Simulation summary

Compound	Case	Functional	Remark	Result
the reaction CCHCHC* → CHCHC* + C* on Ru(10-11)	-	r2SCAN+rVV10//rev-vdW-DF2	not checked against measurements	energy of reaction with all species adsorbed separately -0.33 eV
a-SiO<sub>2</sub> with an OH site density of 4.1 sites/nm²	reaction [C2H3O2]* + Ru(EtCp)(NC4H4) → EtCp* + [C2H3O2]Ru(NC4H4) (Ru(EtCp)(NC4H4) = (ethylcyclopentadienyl)(pyrrolyl)ruthenium) at a full inhibitor layer of acetic acid (bound by AcOH + OH* → C2H3O2* + H2O; 3.4 per nm²), less one molecule per cell,, 1.45 nm² supercell	rev-vdW-DF2//r2SCAN+rVV10	not checked against measurements; one patch of a glass that a learned potential made; the slab has a lower form	ΔE<sub>rxn</sub> (separated reactants → adsorbed products) 1.34 eV; reaction energy from the separated reactants to the separated products 2.79 eV
clean Mo(110)	reaction MoO2Cl2 → MoO2Cl2* (between the inhibitors) at a full inhibitor layer of ethanethiol (bound by EtSH → C2H5S* + ½ H2; 5.9 per nm²), less one molecule per cell,, 1.54 nm² supercell	rev-vdW-DF2//r2SCAN+rVV10	not checked against measurements	ΔE<sub>rxn</sub> (separated reactants → adsorbed products) -3.26 eV
CH<sub>2</sub>C* → CHC* + H* on Ir(111)	-	optB88-vdW//rev-vdW-DF2	not checked against measurements	energy of reaction with all species adsorbed separately 0.72 eV